Compound, Symmetry, Theory, Result
Y12Co6Ga, Im-3, r2SCAN meta-GGA, "electrons per atom (filled shells, Y 4d) 2.1; band centre from the Fermi level (filled shells, Y 4d) -1.44 eV; electrons per atom (filled shells, Co 3d) 7.9; band centre from the Fermi level (filled shells, Co 3d) -1.79 eV; electrons per atom (filled shells, Ga 4s) 1.3; band centre from the Fermi level (filled shells, Ga 4s) -5.82 eV"
tetragonal Ni5SbSe2, "I4/mmm, #139", r²SCAN+rVV10, "electrons per atom (filled shells, Ni 3d) 8.9; band centre from the Fermi level (filled shells, Ni 3d) -2.18 eV; electrons per atom (filled shells, Sb 5s) 1.6; band centre from the Fermi level (filled shells, Sb 5s) -11.37 eV; electrons per atom (filled shells, Sb 5p) 3.6; band centre from the Fermi level (filled shells, Sb 5p) -5.62 eV"
La2MgSn9, P4/mmm, r2SCAN meta-GGA, "electrons per atom (filled shells, Sn 5p) 2.5; band centre from the Fermi level (filled shells, Sn 5p) -2.97 eV"
trigonal WMo2Te6, "P3m1, #156", r²SCAN+rVV10, "electrons per atom (filled shells, W 5d) 5.2; band centre from the valence band top (filled shells, W 5d) -2.40 eV; electrons per atom (filled shells, Mo 4d) 5.4; band centre from the valence band top (filled shells, Mo 4d) -2.32 eV; electrons per atom (filled shells, Te 5s) 1.8; band centre from the valence band top (filled shells, Te 5s) -11.36 eV"